Simulation summary

With r2SCAN meta-GGA, we obtain for tetragonal Al2AuSc3 in P4/mmm a colour parameter L* of 79, a color coordinate a* of 0.00, a b* (CIELAB color) of 6 and a colour coordinate C* (CIELAB) of 6.